When a Hf atom (bonded to 3 N and 5 C, and to O of the surface) of intact adsorbed HfCp(NMe2)3 on amorphous HfO2 surface at a coverage of 6.7 OH per nm² (adsorbate coverage of 0.84 per nm²) is calculated with PBEsol ΔSCF on r2SCAN+rVV10 geometries (remark: its lab check passed, but had no case like this; one small patch, and a learned potential made the glass; at best metastable, as a reacted form is lower; a bond of the surface opens; less sure for a transition metal in a compound), the Hf 4f7/2 chemical shift referenced to the substrate's own Hf 4f7/2 line is 0.06 eV.